DFT results

## (0 1 0)-oriented IrPTe surface (space group Pca21, orthorhombic), 6.1 Å slab
evGW0@r2SCAN results
calculated smallest direct gap: 1.796 eV

## ZrMoSe4 (space group Cm, monoclinic)
HSE06+D3(BJ) results
calculated smallest direct gap: 0.625 eV

## HgTeSe2 (space group C2/m), sheet, 3 layers
TPSS results
calculated smallest direct gap: 0.714 eV

## (0 1 0)-oriented YAlN2 surface (space group Pna21, orthorhombic), 14.0 Å slab
LDA results
calculated smallest direct gap: 2.136 eV